First-principles data

Crystal & Symmetry & Functional & Tl 6p PDOS per atom integrated over occupied states & Tl 6p-band center vs. E$_F$ (occupied states) [eV] \\
\hline
Ba$_2$AgTl$_3$ & Cm, monoclinic & DFT (r2SCAN) & 2.4 & -1.85 \\